Computed values

formula & space group & case & functional & remark & substitution energy [eV] \\
\hline
SrRh6Ge3Si & P-6m2 & In substituting for Si, 1 in 6 & PET-MAD-S 1.6 (machine-learned potential) & - & 2.7 \\
Pt$_6$Ni$_5$Si & C2/m & Fe$_{\mathrm{Ni}}$ (site 3 of 3), 1 in every 15 substituted & GGA-PBEsol & doubtful & -0.3 \\
MgCd$_7$S$_4$Se$_4$ & P1 & In$_{\mathrm{Cd}}$ (site 2 of 7), 1 in every 14 substituted & mBEEF & doubtful: it includes the strain energy of another functional's geometry & 1.1 \\
VCr3 & P4/mmm & Nb substituting for V, 1 in 8 & PET-OMat-S (machine-learned potential) & - & 0.8 \\
Sr$_4$SbP$_2$ & I$\bar{4}$2d & As$_{\mathrm{Sb}}$, 1 in every 4 substituted & r²SCAN & - & -0.4 \\
Co$_2$HfSi$_2$ & I4/mmm & La$_{\mathrm{Hf}}$, 1 in every 5 substituted & HSE & - & 0.9 \\
Pd$_7$Ag$_5$ & Pmm2 & Li$_{\mathrm{Pd}}$ (site 1 of 5), 1 in every 21 substituted & PET-OMat-S (machine-learned potential) & - & -0.9 \\
Ge$_2$Si$_5$C & Amm2 & B$_{\mathrm{C}}$, 1 in every 4 substituted & GGA-PBEsol & - & -1.4 \\
ZrCu$_2$Zn$_{10}$ & P$\bar{1}$ & Au$_{\mathrm{Zn}}$ (10-fold site), 1 in every 20 substituted & GGA-PBEsol & - & -0.2 \\
Hf$_3$Pt$_4$Si$_4$ & C2/m & Ge$_{\mathrm{Si}}$ (next to 3 Hf and 6 Pt), 1 in every 12 substituted & MACE-MPA-0 (machine-learned potential) & - & 0.7 \\
Cu$_3$AsS$_4$ & P$\bar{4}$3m & Nb$_{\mathrm{Cu}}$, 1 in every 12 substituted & mBEEF & doubtful: it includes the strain energy of another functional's geometry & -1.3 \\
MnRu$_2$As & Fm$\bar{3}$m & Fe$_{\mathrm{Ru}}$, 1 in every 16 substituted & SevenNet-l3i5 (machine-learned potential) & - & 0.7 \\